Calculated properties

Within DFT-PBEsol, Fe5Ni (P-1) (remark: doubtful: it relaxed to a cell whose proportions differ from the given one's by over 8%) is found to have a density of states within about 0.4 eV of the Fermi energy of 1.021 states/eV per atom, a DOS spin polarization near EF of -24.28 %, a Hill-averaged shear modulus GH of 73.86 GPa, a Hill Young's modulus EH of 195.1 GPa, a largest local spin magnetic moment μ_spin of 2.538 μ_B and a Poisson's ratio (Hill) of 0.321.
Within DFT-HSE06, MnInI3 (C2/m) (remark: not the ground state) is found to have a largest local spin magnetic moment μ_spin of 4.479 μ_B.
GaY2Ge2 (C2/m) was studied in DFT-PBEsol, where its computed VBM–CBM gap equals 0.00 eV.
the Rh2BaGe2(1 0 1) surface (I4/mmm) (7.9 Å thick layer) was studied in DFT-r2SCAN, where its specific surface energy equals 1.24 J/m2.
Within DFT-r2SCAN, the NbSiSb(1 0 0) surface (P4/nmm) (3.6 Å thick layer) is found to have a specific surface energy of 1.64 J/m2.
TaTi3C3 (Cmcm) was studied in PBEsol+DMFT, where its largest lasting magnetic moment of any d shell in the paramagnetic regime equals 0.000 μ_B, its maximum short-time (τ = 0) d-shell moment equals 1.525 μ_B and its quasiparticle mass renormalization equals 1.051.
Within vdW-DF-cx, a neutral copper vacancy (VCu) (site 4 of 4) in Cu7Au3 (P-1) (30-atom supercell, Cu-rich conditions) (remark: doubtful: it includes the strain energy of another functional's geometry) is found to have an E_f of 1.14 eV.
Within HSEsol, the TiHf2Mg3N6(1 0 0) surface (C2/m) (13.2 Å thick layer) is found to have an E_vac − E_CBM of 2.54 eV.
Within DFT-PBEsol, a neutral nitrogen vacancy (VN) (site 2 of 2) in Ti8CN4 (R-3m) (cell size N_atoms = 26) is found to have a density of states within about 0.4 eV of the Fermi energy of 0.617 states/eV per atom.
The (100) surface of BaCaSb (P4/nmm) (12.3 Å film) was studied in optB86b-vdW (remark: doubtful: it includes the strain energy of another functional's geometry), where its specific surface energy equals 0.57 J/m2.
Within r2SCAN+SOC, GaZnTiHf (I-4m2) is found to have a computed VBM–CBM gap of 0.00 eV.
Within DFT-r2SCAN, a neutral silicon vacancy (VSi) (site 4 of 6) in Si8C7Ge (Pmm2) (cell size N_atoms = 32) is found to have a density of states within about 0.4 eV of the Fermi energy of 0.137 states/eV per atom.
Within r2SCAN+SOC, BaZn2AlGe (I4mm) is found to have a formation energy per atom of -0.37 eV per atom.
A sheet of HfZrS2Te2 (P2/m) (1 layer) was studied in r2SCAN+D3(BJ)-ATM, where its formation energy per atom equals -1.36 eV per atom.
YZn2Ge2 (Cmcm) was studied in PET-MAD-S 1.6 (machine-learned potential), where its bulk elastic modulus equals 75 GPa.
A two-dimensional crystal of NbTeI3 (P2/c) (layer count 1) was studied in HSE06+D3(BJ), where its computed VBM–CBM gap equals 1.48 eV.